When monoclinic Al31Sn16BiTe16 (No. 3) is calculated with HSEsol, the calculated electronic band gap is 1.13 eV.
When KTi7C26S14 (P3) is calculated with r2SCAN+rVV10, the enthalpy of formation is -0.69 eV/atom.
When cubic Li5IrPd4In6 (No. 216) is calculated with r2SCAN+rVV10, the V/N is 16.5 Å³/atom.
We ran r2SCAN on the trigonal Ta4Ga2C3(01-13) surface (No. 164) and found that its surface energy γ is 1.64 J/m2.
When the tetragonal Mg5Pt6Tl(001) surface (No. 129) is calculated with r2SCAN (remark: on (001), S next to Tl, H to Pt), the adsorption energy ΔE_ads of H2S dissociated into neighboring fragments, calculated with r2SCAN is -0.37 eV.
We ran r2SCAN+rVV10 on triclinic Ca6(BrO)2(O2)5 (No. 2) and found that its calculated density is 3.44 g/cm3, its energy relative to the most stable decomposition products is 23 meV/atom and its cohesive energy Ec is 4.51 eV/atom.
When Fe3CoAs8 (P2/m) is calculated with r2SCAN, the magnetic moment is 0.05 μB/atom.
We ran PBEsol on hexagonal NiPdGe (No. 194) and found that its compression modulus is 189 GPa.
When KYHfTiO6 (P21/c) is calculated with r2SCAN+rVV10, the enthalpy of formation is -3.46 eV/atom.
When B incorporated on the Si sublattice (B_Si) in orthorhombic BaSiN2 (No. 64) is calculated with r2SCAN, against HSE06's band edges, the donor CTL below the CB minimum is 3.61 eV, the acceptor level above the VBM is 0.85 eV and the min(ET − EV, EC − ET) for the deepest defect level is 0.85 eV.
We ran r2SCAN on CaSn2Te3 (Cmmm) and found that its magnetic moment is 0.00 μB/atom.
When Ti2Ta2Ni11Te (I-4m2) is calculated with r2SCAN, the enthalpy of formation is -0.38 eV/atom.
We ran HSE06 on olivine-type CaYGaO4 (Pnma) and found that its magnetic moment is 0.00 μB/atom.
When tetragonal Ta2Mo7S2 (No. 139) is calculated with r2SCAN+rVV10, the exfoliation energy is 40.3 meV/Å^2 and the exfoliation energy per unit area without the van der Waals term is 10.5 meV/Å^2.
We ran r2SCAN on Co3Rh3Al2 (P4/mmm) (remark: the magnetic order is undecided) and found that its magnetic moment is 0.84 μB/atom.
We ran r2SCAN on NiRu2Os7Cu6Zn2H2 (P3m1) and found that its G is 113 GPa and its Young's modulus is 290 GPa.
When orthorhombic MgZn2BeTe4 (No. 31) is calculated with r2SCAN+rVV10, the calculated density is 5.02 g/cm3, the energy relative to the most stable decomposition products is 21 meV/atom and the cohesive energy Ec is 2.99 eV/atom.
When the orthorhombic Y2Ti3O7S2(100) surface (No. 36) is calculated with r2SCAN, the ionization potential is 6.94 eV.
We ran r2SCAN on rhombohedral Rh4As3Se5 (No. 146) and found that its magnetic moment is 0.00 μB/atom.
We ran r2SCAN on rhombohedral LiRhTe2 (No. 166) and found that its V/N is 23.1 Å³/atom.
We ran the study of a defect (r2SCAN+rVV10, against HSE06's band edges) on a H interstitial (H_i) in monoclinic Mo2SiTeSe3S2 (No. 14) and found that its defect formation energy at mid-gap under the most favorable growth conditions is 1.37 eV.
When orthorhombic ZrNb2C3 (No. 71) is calculated with r2SCAN, the compression modulus is 284 GPa.
When rhombohedral Sr3GeN3 (No. 148) is calculated with HSE06, the calculated electronic band gap is 0.79 eV.
We ran r2SCAN on cubic Sm3Os4Ge13 (No. 223) and found that its enthalpy of formation is -0.33 eV/atom.
When the tetragonal LiAl5Te8(001) surface (No. 111) is calculated with r2SCAN, the surface energy γ is 0.21 J/m2.
When the rhombohedral MnSeO4(0001) surface (No. 148) is calculated with HSE06, as a correction to r2SCAN+U+rVV10, the HSE06 depth of the valence band maximum below the vacuum level is 9.68 eV and the E_vac − E_CBM (HSE06, most stable face) is 5.89 eV.
When the triclinic NaLi7Zn4Ge4Se8S8(010) surface (No. 1) (against: water) is calculated with r2SCAN+rVV10 (remark: from the mean of two faces 0.6 eV apart), the depth of the valence band maximum below the vacuum level in semilocal DFT is 5.69 eV and the electron affinity Eea calculated with a semilocal XC functional is 3.35 eV.
We ran r2SCAN+rVV10 on monoclinic Mg7Zn8AlOF31 (No. 8) and found that its G is 42 GPa and its Young's modulus is 113 GPa.
When the cubic ScHfOs2(311) surface (No. 225) is calculated with PBEsol, the surface energy γ is 2.70 J/m2.
We ran r2SCAN on the (110) surface of ZnGa2GeN4 (I-42m) and found that its electron affinity Eea calculated with a semilocal XC functional is 4.05 eV and its depth of the valence band maximum below the vacuum level in semilocal DFT is 6.16 eV.
We ran r2SCAN+rVV10 on monoclinic Sn3O2F2 (No. 15) and found that its calculated density is 5.83 g/cm3, its energy relative to the most stable decomposition products is 37 meV/atom and its cohesive energy Ec is 4.40 eV/atom.
We ran r2SCAN on tetragonal La6Pt4Sn3 (No. 140) and found that its magnetic moment is 0.00 μB/atom.